crystal	space group	case	theory	remark	result
C	Fd-3m	under equibiaxial tensile strain in the (110) plane, relaxed along the normal	RPBE	-	mean in-plane Cauchy stress at a biaxial strain of 0.8% 9.12 GPa; mean in-plane Cauchy stress at a biaxial strain of 2% 21.6 GPa; mean in-plane Cauchy stress at a biaxial strain of 4% 39.6 GPa; mean in-plane Cauchy stress at a biaxial strain of 6% 54.2 GPa; mean in-plane Cauchy stress at a biaxial strain of 8% 65.7 GPa; mean in-plane Cauchy stress at a biaxial strain of 10% 74.4 GPa
NiAl	Pm-3m	in biaxial tension in (110), equal strains in the plane, free along its normal	r²SCAN	-	mean in-plane Cauchy stress at a biaxial strain of 0.8% 2.76 GPa; mean in-plane Cauchy stress at a biaxial strain of 2% 6.46 GPa; mean in-plane Cauchy stress at a biaxial strain of 4% 11.6 GPa; mean in-plane Cauchy stress at a biaxial strain of 6% 15.5 GPa; mean in-plane Cauchy stress at a biaxial strain of 8% 18.3 GPa; mean in-plane Cauchy stress at a biaxial strain of 10% 20.0 GPa
GaN	P63mc	wurtzite structure, in biaxial tension in (0001), equal strains in the plane, free along its normal	RPBE	-	mean in-plane Cauchy stress at a biaxial strain of 0.8% 2.95 GPa; mean in-plane Cauchy stress at a biaxial strain of 2% 6.97 GPa; mean in-plane Cauchy stress at a biaxial strain of 4% 12.7 GPa; mean in-plane Cauchy stress at a biaxial strain of 6% 17.4 GPa; mean in-plane Cauchy stress at a biaxial strain of 8% 21.0 GPa; mean in-plane Cauchy stress at a biaxial strain of 10% 23.7 GPa
CoSi2	Fm-3m	cubic fluorite phase, isotropic in-plane tensile strain in (110), stress-free along the normal	GGA-PBEsol	-	mean in-plane Cauchy stress at a biaxial strain of 0.8% 2.40 GPa; mean in-plane Cauchy stress at a biaxial strain of 2% 5.34 GPa; mean in-plane Cauchy stress at a biaxial strain of 4% 8.72 GPa
TaN	P-6m2	WC structure, (11-20) biaxial tension, equal in-plane strains, zero out-of-plane normal stress	RPBE	-	mean in-plane Cauchy stress at a biaxial strain of 12% 46.5 GPa; mean in-plane Cauchy stress at a biaxial strain of 13% 46.4 GPa; mean in-plane Cauchy stress at a biaxial strain of 14% 44.4 GPa
AlN	P6_3mc	wurtzite, equibiaxial tensile strain in the (10-10) plane, out-of-plane stress relaxed	GGA-PBEsol	-	mean in-plane Cauchy stress at a biaxial strain of 0.8% 3.13 GPa; mean in-plane Cauchy stress at a biaxial strain of 2% 7.64 GPa; mean in-plane Cauchy stress at a biaxial strain of 4% 14.6 GPa; mean in-plane Cauchy stress at a biaxial strain of 6% 20.8 GPa; mean in-plane Cauchy stress at a biaxial strain of 8% 26.2 GPa; mean in-plane Cauchy stress at a biaxial strain of 10% 30.6 GPa
Ta	Im-3m	under equibiaxial tensile strain in the (111) plane, relaxed along the normal	RPBE	-	mean in-plane Cauchy stress at a biaxial strain of 0.8% 2.16 GPa; mean in-plane Cauchy stress at a biaxial strain of 2% 5.11 GPa; mean in-plane Cauchy stress at a biaxial strain of 4% 8.36 GPa; mean in-plane Cauchy stress at a biaxial strain of 6% 12.2 GPa
TiN	Fm-3m	under equibiaxial tensile strain in the (111) plane, relaxed along the normal	RPBE	-	mean in-plane Cauchy stress at a biaxial strain of 0.8% 4.18 GPa; mean in-plane Cauchy stress at a biaxial strain of 2% 9.98 GPa; mean in-plane Cauchy stress at a biaxial strain of 4% 18.6 GPa; mean in-plane Cauchy stress at a biaxial strain of 6% 26.2 GPa; mean in-plane Cauchy stress at a biaxial strain of 8% 32.8 GPa
Ir	Fm-3m	under equibiaxial tensile strain in the (111) plane, relaxed along the normal	r²SCAN	-	mean in-plane Cauchy stress at a biaxial strain of 0.8% 6.41 GPa; mean in-plane Cauchy stress at a biaxial strain of 2% 14.8 GPa; mean in-plane Cauchy stress at a biaxial strain of 4% 26.0 GPa; mean in-plane Cauchy stress at a biaxial strain of 6% 34.2 GPa
SiC	P6_3mc	4H polytype, (10-10) biaxial tension, equal in-plane strains, zero stress normal to the plane	r²SCAN	-	mean in-plane Cauchy stress at a biaxial strain of 0.8% 4.49 GPa; mean in-plane Cauchy stress at a biaxial strain of 2% 10.8 GPa; mean in-plane Cauchy stress at a biaxial strain of 4% 20.0 GPa; mean in-plane Cauchy stress at a biaxial strain of 6% 27.6 GPa; mean in-plane Cauchy stress at a biaxial strain of 8% 33.9 GPa; mean in-plane Cauchy stress at a biaxial strain of 10% 38.7 GPa
HfO2	P2_1/c	baddeleyite phase, a < b < c, β = 100°, equibiaxial tensile strain in the (010) plane, relaxed along the plane normal	r²SCAN	-	mean in-plane Cauchy stress at a biaxial strain of 0.8% 2.18 GPa; mean in-plane Cauchy stress at a biaxial strain of 2% 5.99 GPa; mean in-plane Cauchy stress at a biaxial strain of 3% 9.22 GPa; mean in-plane Cauchy stress at a biaxial strain of 4% 12.2 GPa
SiO2	P3_121	α-quartz phase, (11-20) biaxial tension with equal in-plane strains, zero out-of-plane normal stress	RPBE	past the peak, where the crystal may have given way	mean in-plane Cauchy stress at a biaxial strain of 22.5% 31.5 GPa